At the DFT (PBEsol) level, tetragonal Pa2SiC2 (space group No. 139) shows a magnetization M of 0.00 Bohr magnetons per atom.
At the r2SCAN meta-GGA level, CaMgRh2O5 (space group Pnma) shows a formation energy per atom of -1.92 eV/atom.
At the r2SCAN+U level, Ga2CrO5 (space group C2/m) shows a D_calc of 5.71 g/cm³, an E_hull (compound itself excluded from the hull) of 62 meV/atom and a DOS at the Fermi level of 0.16 per eV per atom.
At the r2SCAN meta-GGA level, monoclinic Sc2Fe3Si3 (space group No. 12) shows a magnetization M of 0.00 Bohr magnetons per atom.
At the r2SCAN meta-GGA level, the (2-1-12) face of trigonal MgMn3Te6 (space group No. 163) shows a WF of 5.22 eV.
According to r2SCAN+rVV10, tetragonal Ni3Ga2Sb4 (space group No. 123) has a formation energy per atom of -0.05 eV/atom.
At the r2SCAN meta-GGA level, rhombohedral Ba4LaTi5H6O9 (space group No. 160) shows a magnetization M of 0.04 Bohr magnetons per atom.
According to the RPA on formation and cohesion (on r2SCAN's orbitals), InAs (indium arsenide) (remark: from grey As) has an energy of formation from the elements within the RPA of -0.31 eV/atom. Experiment gives InAs (F-43m) a formation enthalpy of -58.6 kJ/mol (298 K).
At the r2SCAN meta-GGA level, zinc-blende tin carbide shows a D_calc of 6.75 g/cm³ and a cohesion energy of 4.68 eV/atom.
According to r2SCAN meta-GGA, tetragonal RbSmGaH7 (space group No. 139) has a formation energy per atom of -0.17 eV/atom.
According to r2SCAN meta-GGA, rhombohedral MgZr2NbO3N3 (space group No. 146) has a shear modulus of 77 GPa and a Young's modulus E of 203 GPa.
According to r2SCAN+rVV10, PtGa2SiS6 (space group P21/c) has a formation energy per atom of -0.72 eV/atom.